DFT results

[DFT (r2SCAN)] zinc monoselenide, hydrogen interstitial, C2v-symmetric defect, net charge -1 (remark: the structure may be metastable in r2SCAN): ⟨d(H–Zn)⟩ (defect H, 2 neighbors, 64-site cell, 1 k-point) = 1.741 angstrom, net spin magnetic moment = 0 Bohr magnetons